Th2Se3 (Pnma): theory against experiment

Formation energy. Calculations give -1.975 eV/atom with r2SCAN+rVV10 and -1.962 eV/atom with r2SCAN. Measurements give -936 kJ/mol, or -1.94 eV/atom (formation enthalpy, 298 K, static bomb calorimetry).